Computed values

At the BEEF-vdW level, Co₈Al₃C (P422, no. 89) shows a volume per atom of 11.5 A^3/atom.